Simulation summary

When an atomically thin sheet of Al5GaSe6 (aluminum gallium selenide) is calculated with DFT (LDA) (remark: doubtful), the electron affinity χ is 4.0 eV.

Measurements on BN (cubic, F-43m) find an electron affinity of -0.3 eV. We ran DFT (LDA) on an atomically thin sheet of BN (boron nitride) in P-6m2 (2-layer-thick film) (remark: doubtful) and found that its electron affinity χ is 1.8 eV.

When Ga2Al3NP4 (010) in Cm (5.6 Å thick film) is calculated with DFT-PBE, the electron affinity χ is 4.9 eV.

We ran PBE+D3(BJ) on a sheet of In3GaSe3S in Pm (1 layer) and found that its electron affinity χ is 4.4 eV.

When Ga3As2Sb (010) in Imm2 (18.5 Å thick film) is calculated with PW91, the electron affinity χ is 4.1 eV.

When an atomically thin sheet of ordered Bi2Se0.5S2.5 in Pm (1L) is calculated with r2SCAN+D4 (remark: doubtful), the electron affinity χ is 5.1 eV.

We ran PBE+D3(BJ) on an atomically thin sheet of CaH4CdO4 in P2/m (1L) and found that its electron affinity χ is 1.7 eV.

We ran PBE+D3(BJ) on a sheet of rhombohedral Bi2Se3 in R-3m (2 layers) and found that its electron affinity χ is 5.1 eV.

When a sheet of InGaSe2 in Cm (1 layer) is calculated with DFT (LDA), the electron affinity χ is 4.3 eV.

We ran DFT-HSE06 on F_C in a sheet of C (carbon) (1 of 32 replaced) (remark: doubtful: the step to a band edge, which was taken from another method's bands, may not hold here) and found that its electron affinity χ is 3.0 eV.

When ordered InP0.5As0.5 (110) in I-42d (6.3 Å thick film) is calculated with HSE06@PBE, the electron affinity χ is 4.4 eV.

We ran DFT-HSE06 on a thin (101)-oriented layer of GeO2 (germanium oxide) (~7 Å thick) and found that its electron affinity χ is 4.5 eV.